SrAl2HfO6 [#155] / PBE / average electron effective mass 0.62 m0